First-principles data

At the r²SCAN level, the (110) B2 uranium arsenide surface (thickness t = 12.2 Å) shows a net spin moment of 1.48 Bohr magnetons per atom.